First-principles data

| formula | case | method | remark | energy of the optimised anion relative to the vertically formed anion [eV] |
|---|---|---|---|---|
| gaseous RuOF3 | name: trifluorooxoruthenium | ωB97M-V//ωB97X-D3(BJ) | a ground state's spin is unsure | -0.58 |